compound  space group  case  theory  remark  result
α-quartz SiO2  P3221  Cu on Si's site, net spin 4 μB at charge +1 and 3 μB at charge 0  r2SCAN  the same atoms are lower as another defect; one charge would lose its carrier to a band; from an extrapolated curve; such values missed their lab check  relaxation energy (charge +1, from the geometry of charge 0) 0.47 eV; Huang Rhys factor (charge +1, from the geometry of charge 0) 6.8
wurtzite GaN  P63mc  Sc on Ga's site next to a vacancy of N, net spin 1 μB at charge 0 and 2 μB at charge -1  DD-r2SCAN  the spin is unsure; such values missed their lab check  relaxation energy (charge 0, from the geometry of charge -1) 0.64 eV; Huang Rhys factor (charge 0, from the geometry of charge -1) 19; effective phonon energy (charge 0, along the 0/-1 configuration coordinate) 29 meV; relaxation energy (charge -1, from the geometry of charge 0) 0.64 eV; Huang Rhys factor (charge -1, from the geometry of charge 0) 18; effective phonon energy (charge -1, along the 0/-1 configuration coordinate) 30 meV
4H-SiC  -  point defect Cᵢ, net spin moment: 1 μB for charge +1, 2 μB for charge 0  r2SCAN  the spin is unsure; such values missed their lab check  relaxation energy (charge +1, from the geometry of charge 0) 0.41 eV; Huang Rhys factor (charge +1, from the geometry of charge 0) 5.7; effective phonon energy (charge +1, along the +1/0 configuration coordinate) 65 meV; relaxation energy (charge 0, from the geometry of charge +1) 0.43 eV; Huang Rhys factor (charge 0, from the geometry of charge +1) 5.8; effective phonon energy (charge 0, along the +1/0 configuration coordinate) 68 meV
monoclinic HfO₂  -  point defect Rhᵢ, net spin moment: 0 μB for charge +3, 1 μB for charge +2  HISS  a lower electronic state was found; an unsure charge correction; such values missed their lab check  relaxation energy (charge +3, from the geometry of charge +2) 1.85 eV; Huang Rhys factor (charge +3, from the geometry of charge +2) 47; effective phonon energy (charge +3, along the +3/+2 configuration coordinate) 36 meV; relaxation energy (charge +2, from the geometry of charge +3) 2.43 eV; Huang Rhys factor (charge +2, from the geometry of charge +3) 61; effective phonon energy (charge +2, along the +3/+2 configuration coordinate) 37 meV
β-Si₃N₄  -  Ge_Si–V_N pair, N site with 3 Si ligands, mean bond length 1.74 Å, net spin moment 1 μB when the charge is -2 and 0 μB when it is -3, metastable geometry at charge -2  HSE06  it has rearranged away from the named sites; such values missed their lab check  relaxation energy (charge -2, from the geometry of charge -3) 1.04 eV; Huang Rhys factor (charge -2, from the geometry of charge -3) 27; effective phonon energy (charge -2, along the -2/-3 configuration coordinate) 33 meV; relaxation energy (charge -3, from the geometry of charge -2) 1.06 eV; Huang Rhys factor (charge -3, from the geometry of charge -2) 27; effective phonon energy (charge -3, along the -2/-3 configuration coordinate) 34 meV
c-Si  -  Bi_Si–V_Si pair, net spin moment: 1 μB for charge 0, 2 μB for charge -1  HSE06  the spin is unsure; may be a broken-symmetry spin state; such values missed their lab check  relaxation energy (charge 0, from the geometry of charge -1) 0.11 eV; Huang Rhys factor (charge 0, from the geometry of charge -1) 6.9; effective phonon energy (charge 0, along the 0/-1 configuration coordinate) 15 meV; relaxation energy (charge -1, from the geometry of charge 0) 0.10 eV; Huang Rhys factor (charge -1, from the geometry of charge 0) 6.8; effective phonon energy (charge -1, along the 0/-1 configuration coordinate) 15 meV
beta-Ga₂O₃  C2/m  point defect V_O, O site with 4 Ga ligands, mean bond length 2.01 Å, net spin moment 0 μB when the charge is +2 and 1 μB when it is +1, metastable geometry at charge +1  HISS  one charge is never the lowest (negative U); such values missed their lab check  relaxation energy (charge +2, from the geometry of charge +1) 1.29 eV; Huang Rhys factor (charge +2, from the geometry of charge +1) 37; effective phonon energy (charge +2, along the +2/+1 configuration coordinate) 30 meV; effective phonon energy (charge +1, along the +2/+1 configuration coordinate) 26 meV
zinc-blende SiGe  -  point defect Rh_Si, ordered-alloy cell, N↑ − N↓ equivalent to 0 μB with defect charge +1 and 1 μB with defect charge 0  HSE06  the same atoms are lower as another defect; such values missed their lab check  relaxation energy (charge +1, from the geometry of charge 0) 0.15 eV; Huang Rhys factor (charge +1, from the geometry of charge 0) 12; effective phonon energy (charge +1, along the +1/0 configuration coordinate) 13 meV; relaxation energy (charge 0, from the geometry of charge +1) 0.14 eV; Huang Rhys factor (charge 0, from the geometry of charge +1) 12; effective phonon energy (charge 0, along the +1/0 configuration coordinate) 12 meV
monoclinic ZrO₂  -  point defect V_Zr, net spin moment: 0 μB for charge 0, 1 μB for charge -1  HISS  a lower electronic state was found; from an extrapolated curve; such values missed their lab check  relaxation energy (charge -1, from the geometry of charge 0) 4.85 eV